When the B-transfer step from adsorbed BNB to the Ru(0001) surface, BNB* → BN* + B* is calculated with harmonic transition-state theory on optB88-vdW//rev-vdW-DF2 (remark: the same calculation in rev-vdW-DF2 missed its lab check on barriers), the log10 of the forward rate constant in s⁻¹ (200 °C) is -4.0, the log10 of the forward rate constant in s⁻¹ (300 °C) is -1.1, the log10 of the forward rate constant in s⁻¹ (400 °C) is 1.0 and the log10 of the backward rate constant in s⁻¹ (300 °C, per site at unit coverages) is 4.7. When the I-transfer step from adsorbed MoI3 to the Mo(111) surface, MoI3* → MoI2* + I* is calculated with harmonic transition-state theory on RPBE//rev-vdW-DF2, the log10 of the forward rate constant in s⁻¹ (200 °C) is 8.6, the log10 of the forward rate constant in s⁻¹ (300 °C) is 9.2, the log10 of the forward rate constant in s⁻¹ (400 °C) is 9.7 and the log10 of the backward rate constant in s⁻¹ (300 °C, per site at unit coverages) is 8.4. We ran harmonic transition-state theory on rev-vdW-DF2 on SiClF* -> SiCl* + F* on δ-Ni2Si(100) with Ni termination, in the b < a < c setting (remark: this method missed its lab check on barriers) and found that its log10 of the forward rate constant in s⁻¹ (200 °C) is 2.0, its log10 of the forward rate constant in s⁻¹ (300 °C) is 3.9, its log10 of the forward rate constant in s⁻¹ (400 °C) is 5.3 and its log10 of the backward rate constant in s⁻¹ (300 °C, per site at unit coverages) is 8.7. We ran harmonic transition-state theory on rev-vdW-DF2 on *NiHCl + *H → *NiCl + *H2 on the mixed Al/Ni-terminated NiAl(110) surface (remark: this method missed its lab check on barriers) and found that its log10 of the forward rate constant in s⁻¹ (200 °C, per site at unit coverages) is 1.3, its log10 of the forward rate constant in s⁻¹ (300 °C, per site at unit coverages) is 3.4, its log10 of the forward rate constant in s⁻¹ (400 °C, per site at unit coverages) is 4.9 and its log10 of the backward rate constant in s⁻¹ (300 °C, per site at unit coverages) is 6.1. When PtCl2(CO)2* + SiCl3* → PtCl(CO)2* + SiCl4* on the Si-terminated PtSi(011) surface (b < a < c) is calculated with harmonic transition-state theory on RPBE//rev-vdW-DF2 (remark: a pose with a barely broken bond is lower; further bonds break past the saddle), the log10 of the forward rate constant in s⁻¹ (200 °C, per site at unit coverages) is 4.6, the log10 of the forward rate constant in s⁻¹ (300 °C, per site at unit coverages) is 5.9 and the log10 of the forward rate constant in s⁻¹ (400 °C, per site at unit coverages) is 6.9. When the reaction NbBr5* + SiI3* → NbBr4* + SiBrI3* on the Si-terminated NbSi2(10-12) surface is calculated with harmonic transition-state theory on optB88-vdW//rev-vdW-DF2 (remark: the same calculation in rev-vdW-DF2 missed its lab check on barriers; further bonds break past the saddle), the log10 of the forward rate constant in s⁻¹ (200 °C, per site at unit coverages) is 2.8, the log10 of the forward rate constant in s⁻¹ (300 °C, per site at unit coverages) is 4.5, the log10 of the forward rate constant in s⁻¹ (400 °C, per site at unit coverages) is 5.7 and the log10 of the backward rate constant in s⁻¹ (300 °C, per site at unit coverages) is 8.6. We ran harmonic transition-state theory on rev-vdW-DF2 on the reaction CH3NCH2* → CH3NCH* + H* on Co/Si-terminated CoSi(100) (remark: this method missed its lab check on barriers) and found that its log10 of the forward rate constant in s⁻¹ (200 °C) is 8.3, its log10 of the forward rate constant in s⁻¹ (300 °C) is 9.3, its log10 of the forward rate constant in s⁻¹ (400 °C) is 10.0, its log10 of the backward rate constant in s⁻¹ (300 °C, per site at unit coverages) is 10.4 and its log10 of the reaction probability per collision from the gas (300 °C) is 0.0. When the dissociation of adsorbed HfBr3 into adsorbed HfBr2 and Br on the Hf/N-terminated HfN(100) surface is calculated with harmonic transition-state theory on RPBE//rev-vdW-DF2 (remark: the program warned about an electronic state), the log10 of the forward rate constant in s⁻¹ (200 °C) is 9.3, the log10 of the forward rate constant in s⁻¹ (300 °C) is 9.9, the log10 of the forward rate constant in s⁻¹ (400 °C) is 10.3 and the log10 of the backward rate constant in s⁻¹ (300 °C, per site at unit coverages) is 6.8. When the reaction Ta(NH)I5* → TaI5* + NH* on N-terminated ε-TaN(10-11) is calculated with harmonic transition-state theory on RPBE//rev-vdW-DF2 (remark: a pose with a barely broken bond is lower; the path may rise further; the barrier may be far too high, as the path may not begin at the reactant's lowest pose; only an estimate, as no saddle converged; a reactant or product has no intact minimum), the log10 of the forward rate constant in s⁻¹ (200 °C) is 12.9, the log10 of the forward rate constant in s⁻¹ (300 °C) is 12.9 and the log10 of the forward rate constant in s⁻¹ (400 °C) is 13.0. We ran harmonic transition-state theory on optB88-vdW//rev-vdW-DF2 on the reaction Mo((CH3)3CN)2(N(CH3)2)2(NH3)* → Mo((CH3)3CN)2(HN(CH3)2)(N(CH3)2)(NH2)* on Mo/N-terminated β-Mo2N(001) (remark: the same calculation in rev-vdW-DF2 missed its lab check on barriers; the program warned about an electronic state; only an estimate, as no saddle converged; further bonds break past the saddle) and found that its log10 of the forward rate constant in s⁻¹ (200 °C) is 1.8, its log10 of the forward rate constant in s⁻¹ (300 °C) is 3.7, its log10 of the forward rate constant in s⁻¹ (400 °C) is 5.1 and its log10 of the backward rate constant in s⁻¹ (300 °C) is 3.3. We ran harmonic transition-state theory on RPBE//rev-vdW-DF2 on the elementary step SiHCH₃* → SiCH₃* + H* on the Si-terminated (011) surface of IrSi (axes b < a < c) (remark: the saddle has no imaginary mode on a rigid slab) and found that its log10 of the forward rate constant in s⁻¹ (200 °C) is 8.9, its log10 of the forward rate constant in s⁻¹ (300 °C) is 9.5, its log10 of the forward rate constant in s⁻¹ (400 °C) is 10.0 and its log10 of the backward rate constant in s⁻¹ (300 °C, per site at unit coverages) is 7.9. When IrF6* dissociation to IrF5* + F* on F/Ir(111) with an initial coverage of 5.8 F atoms/nm² (slab area 1.03 × 10⁻¹⁴ cm² per cell) is calculated with harmonic transition-state theory on rev-vdW-DF2 (remark: this method missed its lab check on clean surfaces' barriers; may be too fast, as any rise to the separated fragments isn't counted), the log10 of the forward rate constant in s⁻¹ (200 °C) is 9.8, the log10 of the forward rate constant in s⁻¹ (300 °C) is 10.3, the log10 of the forward rate constant in s⁻¹ (400 °C) is 10.7 and the log10 of the reaction probability per collision from the gas (300 °C, if the layer doesn't block it) is 0.0. When AlF2I(ads) → AlF2(ads) + I(ads) on Al-terminated Al3Ta(110) is calculated with harmonic transition-state theory on optB88-vdW//rev-vdW-DF2 (remark: the same calculation in rev-vdW-DF2 missed its lab check on barriers), the log10 of the forward rate constant in s⁻¹ (200 °C) is 6.7, the log10 of the forward rate constant in s⁻¹ (300 °C) is 7.8, the log10 of the forward rate constant in s⁻¹ (400 °C) is 8.6, the log10 of the backward rate constant in s⁻¹ (300 °C, per site at unit coverages) is 11.7 and the log10 of the reaction probability per collision from the gas (300 °C) is 0.0. We ran harmonic transition-state theory on optB88-vdW//rev-vdW-DF2 on the reaction Al(EtCp)(CH3)* → Al(EtCp)* + CH3* on Al-terminated RuAl(100) (remark: the same calculation in rev-vdW-DF2 missed its lab check on barriers) and found that its log10 of the forward rate constant in s⁻¹ (200 °C) is 0.0, its log10 of the forward rate constant in s⁻¹ (300 °C) is 2.3, its log10 of the forward rate constant in s⁻¹ (400 °C) is 4.0 and its log10 of the backward rate constant in s⁻¹ (300 °C, per site at unit coverages) is 4.9. We ran harmonic transition-state theory on rev-vdW-DF2 on the reaction Al(dmap)(CH3)* → Al(CH3)* + dmap* on Ni(111) (dmap: 1-dimethylamino-2-propoxide) (remark: this method missed its lab check on barriers) and found that its log10 of the forward rate constant in s⁻¹ (200 °C) is 3.9, its log10 of the forward rate constant in s⁻¹ (300 °C) is 5.4, its log10 of the forward rate constant in s⁻¹ (400 °C) is 6.5 and its log10 of the backward rate constant in s⁻¹ (300 °C, per site at unit coverages) is 7.7. When the dissociation of adsorbed SiH2Cl into adsorbed SiH2 and Cl on Ni/Si-terminated NiSi(010) (b < a < c setting) is calculated with harmonic transition-state theory on rev-vdW-DF2 (remark: this method missed its lab check on barriers), the log10 of the forward rate constant in s⁻¹ (200 °C) is 12.0, the log10 of the forward rate constant in s⁻¹ (300 °C) is 12.0, the log10 of the forward rate constant in s⁻¹ (400 °C) is 12.0 and the log10 of the backward rate constant in s⁻¹ (300 °C, per site at unit coverages) is 6.2. We ran harmonic transition-state theory on optB88-vdW//rev-vdW-DF2 on the reaction Rh(CH3C(O)CHC(CH2)O)(acac)* → Rh(acac)* + CH3C(O)CHC(CH2)O* on Rh(111) precovered with 2.5 I per nm² (1.57 nm² cell, acac: acetylacetonate) (remark: the same calculation in rev-vdW-DF2 missed its lab check on clean surfaces' barriers; DFT didn't follow the whole path) and found that its log10 of the forward rate constant in s⁻¹ (200 °C) is -0.4, its log10 of the forward rate constant in s⁻¹ (300 °C) is 2.1, its log10 of the forward rate constant in s⁻¹ (400 °C) is 3.9 and its log10 of the backward rate constant in s⁻¹ (300 °C, per site at unit coverages) is 5.3. When the reaction CH2NH* → CH2N* + H* on Al-terminated γ-TiAl(110) is calculated with harmonic transition-state theory on optB88-vdW//rev-vdW-DF2 (remark: the same calculation in rev-vdW-DF2 missed its lab check on barriers), the log10 of the forward rate constant in s⁻¹ (200 °C) is 10.3, the log10 of the forward rate constant in s⁻¹ (300 °C) is 10.9, the log10 of the forward rate constant in s⁻¹ (400 °C) is 11.4, the log10 of the backward rate constant in s⁻¹ (300 °C, per site at unit coverages) is -0.2 and the log10 of the reaction probability per collision from the gas (300 °C) is 0.0. We ran harmonic transition-state theory on rev-vdW-DF2 on surface dissociation of adsorbed I2 to 2 adsorbed I atoms on the silicon-terminated (111) facet of CoSi2 (remark: this method missed its lab check on barriers; the path may rise further; only an estimate, as no saddle converged) and found that its log10 of the forward rate constant in s⁻¹ (200 °C) is 12.2, its log10 of the forward rate constant in s⁻¹ (300 °C) is 12.2, its log10 of the forward rate constant in s⁻¹ (400 °C) is 12.2, its log10 of the backward rate constant in s⁻¹ (300 °C, per site at unit coverages) is -2.6 and its log10 of the reaction probability per collision from the gas (300 °C) is 0.0. When the reaction AlH2(Cp)* → AlH(Cp)* + H* on Al/Rh-terminated RhAl(110) is calculated with harmonic transition-state theory on r2SCAN+rVV10//rev-vdW-DF2 (remark: the same calculation in rev-vdW-DF2 missed its lab check on barriers), the log10 of the forward rate constant in s⁻¹ (200 °C) is 12.8, the log10 of the forward rate constant in s⁻¹ (300 °C) is 12.8, the log10 of the forward rate constant in s⁻¹ (400 °C) is 12.9, the log10 of the backward rate constant in s⁻¹ (300 °C, per site at unit coverages) is 12.7 and the log10 of the reaction probability per collision from the gas (300 °C) is 0.0. We ran harmonic transition-state theory on rev-vdW-DF2 on loss of one Br atom from adsorbed SiBr3I to the surface, forming SiBr2I* and Br*, on Si-terminated TiSi2 (C54) (111) (remark: this method missed its lab check on barriers) and found that its log10 of the forward rate constant in s⁻¹ (200 °C) is 9.2, its log10 of the forward rate constant in s⁻¹ (300 °C) is 9.8, its log10 of the forward rate constant in s⁻¹ (400 °C) is 10.2, its log10 of the backward rate constant in s⁻¹ (300 °C, per site at unit coverages) is -0.6 and its log10 of the reaction probability per collision from the gas (300 °C) is -3.0. When Zn(C2H5)* → Zn* + C2H5* on W(110) is calculated with harmonic transition-state theory on optB88-vdW//rev-vdW-DF2 (remark: the same calculation in rev-vdW-DF2 missed its lab check on barriers), the log10 of the forward rate constant in s⁻¹ (200 °C) is 9.0, the log10 of the forward rate constant in s⁻¹ (300 °C) is 9.4, the log10 of the forward rate constant in s⁻¹ (400 °C) is 9.7 and the log10 of the backward rate constant in s⁻¹ (300 °C, per site at unit coverages) is 5.9. When TiCl2* dissociation to TiCl* + Cl* over Si-terminated TiSi(210) (lattice constants b < c < a) is calculated with harmonic transition-state theory on optB88-vdW//rev-vdW-DF2 (remark: the same calculation in rev-vdW-DF2 missed its lab check on barriers), the log10 of the forward rate constant in s⁻¹ (200 °C) is 1.9, the log10 of the forward rate constant in s⁻¹ (300 °C) is 3.9, the log10 of the forward rate constant in s⁻¹ (400 °C) is 5.3 and the log10 of the backward rate constant in s⁻¹ (300 °C, per site at unit coverages) is 12.7. When SiH2CH3_ads → SiHCH3_ads + H_ads on silicon-terminated tetragonal MoSi2(112) is calculated with harmonic transition-state theory on optB88-vdW//rev-vdW-DF2 (remark: the same calculation in rev-vdW-DF2 missed its lab check on barriers; the saddle has no imaginary mode on a rigid slab), the log10 of the forward rate constant in s⁻¹ (200 °C) is 7.6, the log10 of the forward rate constant in s⁻¹ (300 °C) is 8.2, the log10 of the forward rate constant in s⁻¹ (400 °C) is 8.7 and the log10 of the backward rate constant in s⁻¹ (300 °C, per site at unit coverages) is 6.7.